DFT results

r2SCAN+rVV10 run on Cs2Se2 (Pbam, no. 55) finished: n(Cs 5p) per atom summed over filled states = 6.0, barycentre of the filled part of the Cs 5p band referenced to the valence band edge E_v = -8.78 eV, n(Se 4p) per atom summed over filled states = 4.8, barycentre of the filled part of the Se 4p band referenced to the valence band edge E_v = -1.91 eV
HSE06 hybrid DFT run on Ti2Si2O7 (C2/m, no. 12) finished: theoretical smallest direct band-gap energy E_g,dir = 3.19 eV
r2SCAN meta-GGA run on MgIn6Sn2 (P-3m1) finished: interband ε_2 at 3 eV = 5.9, interband ε_2 at 5 eV = 1.2
r2SCAN+rVV10 run on BiHfSe (P3m1, no. 156) finished: reflectivity (450 nm) = 39 %, reflectivity (550 nm) = 51 %, reflectivity (633 nm) = 53 %, reflectivity (650 nm) = 54 %
r2SCAN meta-GGA run on Y2Ir3Zn (R-3m, no. 166) finished: CIELAB lightness L* = 78, CIELAB red-green coordinate a* = 0.00, yellowness (b*) = -3, chroma C* = 3
HSE06 hybrid DFT run on LaIrGeO (P4/nmm) finished: theoretical band gap in the presence of spin-orbit coupling = 0.00 eV
r2SCAN meta-GGA run on Ba3Pb(SO4)4 (Pm, no. 6) finished: b-axis electron effective mass = 1.1 m₀, m_e*[001] = 17 m₀
r2SCAN meta-GGA run on Sr2CaGa2 (P4/mbm, no. 127) finished: magnetization = 0.017 T, spin polarization P at the Fermi energy = 19 %